the beryllium mercury telluride BeHg2Te3 [P3m1] was studied in DFT-HSE06, where its E_f equals -0.26 eV/atom.
RuPt3Cu2Al2 [Fmmm] was studied in DFT-PBEsol, where its E_f equals -0.53 eV/atom.
Within BEEF-vdW, Cu2HgGeS3Te [Cm] (remark: doubtful: it includes the strain energy of another functional's geometry) is found to have an E_f of -0.22 eV/atom.
intermetallic Mn3Pt12Ga [P4/mmm] was studied in rMS-RPBEl (remark: doubtful: it includes the strain energy of another functional's geometry), where its E_f equals -0.48 eV/atom.